DFT results

Compound  Symmetry  Method  Remark  Result
Hf4AsN4Te  P2/c  r2SCAN meta-GGA  -  total magnetic moment per atom 0.00 μB per atom
Li3Ta8Ru3Ir5Sn3Ge5  R3m  r2SCAN meta-GGA  with spin-orbit coupling  energy relative to competing phases 31 meV per atom